Computed values

Task: estimate the SevenNet-0 (machine-learned potential) result for the point defect Sb_Se (site 2 of 4) in Al2Se3 (R3, rhombohedral) (1 of 24 replaced).
Answer: ΔE_sub 1.42 eV

Task: estimate the PBEsol result for the Li2Sr2CTe (100) surface (Pmn2_1, orthorhombic) (4.1 Å thick) (remark: doubtful: the gap is so narrow that the bands may be crossed or inverted).
Answer: calculated VBM–CBM gap 0.07 eV